Calculated properties

We ran r2SCAN on MoSeTe (R3m, No. 160) and found that its calculated VBM–CBM gap is 0.7 eV.